Q: What does r2SCAN on r2SCAN+rVV10 geometries give for a surface O atom (bonded to Si, and to Mo of the adsorbate; 0.3 Å below the adsorbate-free surface's top heavy atom) beside the adsorbed product of the step O-H* + MoOCl4 → O-MoCl4(OH)* on SiO$_2$(101) (α-cristobalite, single SiOH: 4.9 nm⁻²) (coverage 0.61 per nm²) (remark: the product may have lower forms)?
A: The ground-state QTAIM charge of O is -1.27 e and the q$_{Bader}$(O) with the core hole (hole charge included) is -0.82 e.

Q: What does r2SCAN on r2SCAN+rVV10 geometries give for an O atom (in CHO2; bonded to C; accepting 3 H bonds from O) of reacted HCOOH (split into CHO2 (on Hf) and H (on O)) on ($\bar{1}$11) face of monoclinic-phase HfO$_2$ hydroxylated to 2.3 terminal and 2.3 bridging OH nm⁻² with 2.3 coadsorbed H$_2$O nm⁻² (coverage 0.76 per nm²) (remark: other products may be lower)?
A: The ground-state QTAIM charge of O is -1.25 e, the q$_{Bader}$(O) with the core hole (hole charge included) is -0.71 e and the gain in QTAIM electron population of the adsorbate due to the core hole (exaggerates the charge transfer) is 0.19.

Q: What does r2SCAN on r2SCAN+rVV10 geometries give for a surface O atom (bonded to H and 2 Al; donating an H bond to O; 3.1 Å below the adsorbate-free surface's top heavy atom) beside intact adsorbed NH on amorphous Al2O3 with 7.2 OH per nm² (coverage 0.90 per nm²) (remark: one small patch, and a learned potential made the glass; the surface is metastable, as it has a lower form; at best metastable, as a reacted form is lower; a bond of the surface opens)?
A: The ground-state QTAIM charge of O is -1.56 e and the q$_{Bader}$(O) with the core hole (hole charge included) is -0.91 e.